{"formula": "hexagonal scandium nickel germanide Sc6NiGe2", "sg": "P-62m, No. 189", "xc": "r2SCAN meta-GGA", "wavelength (dip in reflectance) [nm]": 610, "reflectance (dip in reflectance) [%]": 38}
{"formula": "Tutton's salt Rb2Cr(SO4)2·6H2O", "xc": "r2SCAN+U shifted to the HSE06 gap", "onset of direct absorption at 1 per μm [eV]": 6.37, "theoretical onset above band gap [eV]": 2.48, "onset of direct absorption at 10 per μm [eV]": 9.08, "direct absorption at 589 nm [per μm]": 0.00, "efficiency of an ideal solar cell 0.5 μm thick by direct absorption [%]": 0.0}
{"formula": "tetragonal barium indium germanide Ba2InGe2", "sg": "P4/mbm, No. 127", "xc": "r2SCAN meta-GGA", "energy of formation [eV per atom]": -0.6}
{"formula": "LuNbOs2", "sg": "P4/mmm", "xc": "r2SCAN meta-GGA", "plasma frequency [eV]": 3.81, "rms Fermi velocity [×10⁵ m/s]": 7.44, "resistivity times mean free path [×10⁻¹⁶ Ω m²]": 26.5, "lowest plasma frequency [eV]": 3.57, "highest plasma frequency [eV]": 3.93, "resistivity times mean free path along best axis [×10⁻¹⁶ Ω m²]": 25.8}